Computed values

crystal & system & theory & remark & contact hyperfine parameter for O-17 [MHz] & ¹⁷O HFC tensor principal value of least magnitude [MHz] & ¹⁷O hyperfine coupling A$_{yy}$ (intermediate-magnitude principal value) [MHz] & ¹⁷O hyperfine principal value (largest in magnitude) [MHz] \\
\hline
am-Ga$_2$O$_3$ & O atom (neighbours Ga at 1.82 Å (which has 4 O), Ga at 1.92 Å (5 O), Ga at 1.93 Å (6 O); 2.81 Å from the defect) at an O vacancy (charge +1; the missing O was bonded to 3 Ga; nearest metals Ga at 1.9 Å, Ga at 2.0 Å, Ga at 2.2 Å, Ga at 3.1 Å and Ga at 3.3 Å) & LAK on r2SCAN geometries & not checked against measurements; a learned potential made the glass; this form is never the stable one in HSE06 & -43.7 & -35.0 & -35.4 & -60.9 \\
a-InGaZnO$_4$ cooled at a rate of 270 × 10¹² K/s & O atom (neighbours Zn at 1.98 Å (which has 4 O), In at 2.04 Å (5 O), Zn at 2.10 Å (4 O), Zn at 2.11 Å (4 O); 2.33 Å from the defect) at interstitial H (charge 0; as H on metal; nearest metals Zn at 1.7 Å, Ga at 2.4 Å, Zn at 2.5 Å, Ga at 2.8 Å and In at 3.0 Å) & LAK on r2SCAN geometries & a learned potential made the glass; the structure isn't a minimum in HSE06; this form is never the stable one in HSE06 & -52.1 & -29.4 & -29.8 & -97.0 \\
amorphous gallium zinc oxide with an atomic Ga:Zn ratio of 2:1 & O atom (neighbours Zn at 1.95 Å (which has 4 O), Zn at 2.03 Å (4 O), Zn at 2.04 Å (3 O), Zn at 2.19 Å (5 O); 2.46 Å from the defect) with the most spin in its sphere at interstitial H (charge 0; as H on metal; nearest metals Zn at 1.7 Å, Zn at 1.8 Å, Zn at 2.1 Å, Ga at 3.3 Å and Ga at 3.5 Å) & r2SCAN & a learned potential made the glass; this form is never the stable one in HSE06 & -29.0 & 14.0 & 14.0 & -115 \\
non-crystalline In–Ga–Zn oxide with [In]:[Ga]:[Zn] = 1:1:2 & O atom (neighbours Ga at 1.81 Å (which has 3 O), Zn at 1.99 Å (4 O), Zn at 2.11 Å (4 O), In at 2.30 Å (6 O); 3.06 Å from the defect) at an O vacancy (charge +1; the missing O was bonded to 1 In and 2 Ga; nearest metals Ga at 1.8 Å, Ga at 1.8 Å, In at 2.3 Å, Zn at 3.1 Å and Ga at 3.4 Å) & r2SCAN & not checked against measurements; a learned potential made the glass; this form is never the stable one in HSE06 & -24.7 & -15.4 & -15.6 & -43.1 \\
amorphous indium zinc oxide with an atomic In:Zn ratio of 1:1 & O atom (neighbours Zn at 1.98 Å (which has 4 O), In at 2.18 Å (6 O), In at 2.19 Å (5 O), Zn at 2.29 Å (4 O); 2.3 Å from the defect) at interstitial H (charge 0; as H on metal; nearest metals Zn at 1.7 Å, Zn at 1.8 Å, In at 3.0 Å, In at 3.1 Å and Zn at 3.2 Å) & r2SCAN & a learned potential made the glass; the structure isn't a minimum in HSE06; this form is never the stable one in HSE06 & -29.4 & -6.9 & -6.9 & -74.5 \\
amorphous gallium zinc oxide with an atomic Ga:Zn ratio of 1:1 & O atom (neighbours Ga at 1.85 Å (which has 4 O), Ga at 1.87 Å (3 O), Ga at 2.00 Å (5 O); 2.74 Å from the defect) at an O vacancy (charge +1; the missing O was bonded to 3 Ga; nearest metals Ga at 1.6 Å, Ga at 1.9 Å, Ga at 2.7 Å, Zn at 3.2 Å and Zn at 3.2 Å) & HSE06 on r2SCAN geometries & not checked against measurements; a learned potential made the glass; this form is never the stable one in HSE06 & -57.2 & -40.2 & -40.7 & -90.8 \\
amorphous In-Ga oxide (In:Ga = 1:1) & O atom (neighbours Ga at 1.98 Å (which has 5 O), In at 2.11 Å (5 O), In at 2.31 Å (5 O), In at 2.33 Å (4 O); 2.78 Å from the defect) at an O vacancy (charge +1; the missing O was bonded to 2 In and 1 Ga; nearest metals In at 2.0 Å, In at 3.0 Å, Ga at 3.1 Å, Ga at 3.2 Å and Ga at 3.3 Å) & r2SCAN & not checked against measurements; a learned potential made the glass; this form is never the stable one in HSE06 & -73.8 & -63.4 & -63.4 & -94.5 \\
amorphous In-Ga oxide (In:Ga = 1:2) & O atom (neighbours Ga at 1.84 Å (which has 4 O), Ga at 1.93 Å (4 O), Ga at 1.95 Å (4 O); 2.48 Å from the defect) at an O vacancy (charge +1; the missing O was bonded to 1 In and 2 Ga; nearest metals In at 1.9 Å, Ga at 1.9 Å, Ga at 2.3 Å, Ga at 3.1 Å and Ga at 3.7 Å) & HSE06 on r2SCAN geometries & not checked against measurements; a learned potential made the glass; this form is never the stable one in HSE06 & -82.0 & -74.0 & -74.0 & -99.0 \\
amorphous In-Ga-Zn oxide (In:Ga:Zn = 1:4:1) & O atom (neighbours Ga at 1.86 Å (which has 4 O), Zn at 2.05 Å (4 O), Zn at 2.10 Å (5 O), Ga at 2.14 Å (5 O); 5.52 Å from the defect) at an O vacancy holding one H (charge 0; as H on metal; the missing O was bonded to 2 Ga; nearest metals Ga at 1.8 Å, Ga at 2.5 Å, Zn at 2.7 Å, Ga at 2.8 Å and Zn at 3.0 Å) & HSE06 on r2SCAN geometries & not checked against measurements; a learned potential made the glass; this form is never the stable one in HSE06 & -62.9 & -48.4 & -48.6 & -91.6 \\
non-crystalline In–Ga–Zn oxide with [In]:[Ga]:[Zn] = 1:2:1 & O atom (neighbours Ga at 1.88 Å (which has 4 O), Ga at 1.92 Å (5 O), Zn at 2.21 Å (5 O), In at 2.31 Å (5 O); 2.72 Å from the defect) at an O vacancy holding two H (charge +1; as H2; the missing O was bonded to 2 In, 1 Ga and 1 Zn; nearest metals Zn at 2.3 Å, In at 2.3 Å, In at 2.5 Å, Ga at 2.5 Å and In at 3.3 Å) & LAK on r2SCAN geometries & not checked against measurements; a learned potential made the glass; this form is never the stable one in HSE06 & -63.8 & -54.8 & -55.2 & -81.4 \\
non-crystalline In–Ga–Zn oxide with [In]:[Ga]:[Zn] = 3:2:1 & O atom (neighbours Ga at 1.82 Å (which has 3 O), In at 2.14 Å (6 O), In at 2.17 Å (6 O); 2.98 Å from the defect) at an O vacancy (charge +1; the missing O was bonded to 1 In and 2 Ga; nearest metals Ga at 1.8 Å, Ga at 2.1 Å, In at 2.6 Å, Ga at 3.3 Å and Zn at 3.6 Å) & r2SCAN & not checked against measurements; a learned potential made the glass; it may ionize in a larger cell; this form is never the stable one in HSE06 & -40.8 & -33.2 & -33.5 & -55.9 \\
amorphous Ga-Zn oxide (Ga:Zn = 5:1) & O atom (neighbours Ga at 1.85 Å (which has 4 O), Ga at 1.90 Å (4 O), Zn at 2.16 Å (4 O), Ga at 2.17 Å (4 O); 2.48 Å from the defect) at an O vacancy holding one H (charge 0; as H on metal; the missing O was bonded to 2 Ga and 1 Zn; nearest metals Ga at 1.8 Å, Zn at 2.0 Å, Ga at 2.2 Å, Ga at 2.6 Å and Ga at 2.8 Å) & r2SCAN & not checked against measurements; a learned potential made the glass; this form is never the stable one in HSE06 & -61.5 & -55.2 & -55.4 & -73.8 \\